Simulation summary

compound & case & method & remark & net GPC (Ru, 100 °C) [atoms/nm²] & net GPC (Ru, 200 °C) [atoms/nm²] & net GPC (Ru, 300 °C) [atoms/nm²] & net GPC (Ru, 400 °C) [atoms/nm²] \\
\hline
thermal ALD of Ru on Ru(0001) using Ru(dmbd)(CO)3 and CH3OH & doses: 10 Pa for 2 s then 100 Pa for 10 s, with 5 s purges, dmbd: 2,3-dimethylbutadiene & a mean-field microkinetic model on rev-vdW-DF2 (worse than guessing on published processes) & this model missed its lab check; the model has no sink for the precursor's carbon, so any that stays limits growth; no growth of Ru, with solid C favoured; that may be false, as this functional puts deposition too far uphill & 0.00 & 0.00 & 0.00 & 0.071 \\